Simulation summary

Calculations on interfacial C_P in TiN(001)/InP(001) (1.43×10¹⁴ per cm²) with DFT-r2SCAN (remark: an idealized interface; this method failed its lab check on Si and Ge) yield an energy relative to the main interface site (in place of P, in the interior of InP) of 0.78 eV, an energy relative to the main interface site (in place of P, in the seventh atomic layer of InP) of 0.55 eV, an energy relative to the main interface site (in place of P, in the third atomic layer of InP) of 0.00 eV and an energy relative to the main interface site (in place of P, in the first atomic layer of InP) of 0.27 eV.

With DFT-r2SCAN, we obtain for Si→As substitution at the NiSi(100)/Si(111) junction interface (0.65×10¹⁴ per cm²) (remark: a nearly equal site gives another shift; an idealized interface; this method failed its lab check) a shift of the electron barrier (doped less clean) of -0.02 eV.

With DFT-r2SCAN, we obtain for a MgAu/GaAs(001) Schottky contact an interface energy of 0.78 J/m².

Calculations on a CaSi/Si(111) Schottky contact, with segregated Ga with r²SCAN with HSE06 band edges (remark: this method failed its lab check) yield an electron barrier of 0.53 eV and a hole barrier of 0.59 eV.

With r²SCAN+rVV10 with HSE06 band edges, we obtain for Os(0001) on SrHfO3(001) an electron barrier of 2.16 eV.

With DFT-r2SCAN, we obtain for Cl as an interstitial at the interface of Sc3Si5(11-20) on Si(001) (1.12×10¹⁴ per cm²) (remark: another sort of site lies lower; a lone dopant may differ; an idealized interface; this method failed its lab check) an energy relative to the main interface site (as an interstitial, in the interior of Si) of 3.41 eV, an energy relative to the main interface site (as an interstitial, in the interface) of 0.00 eV, an energy relative to the main interface site (in place of Si, in the interface) of -0.80 eV, an energy relative to the main interface site (in place of Si, in the interior of Sc3Si5) of 0.56 eV and an energy relative to the main interface site (as an interstitial, in the interior of Sc3Si5) of 1.54 eV.

Calculations on a HfSi/Si(001) Schottky contact, with segregated P with DFT-r2SCAN yield an interface energy of 1.56 J/m².

Calculations on the MoTe2(0001) (P6_3/mmc)/V2MoO8(010) (Cmm2) heterojunction with r²SCAN+rVV10 with HSE06 band edges yield a valence offset (film less substrate) of 1.51 eV and a conduction offset (film less substrate) of 0.77 eV.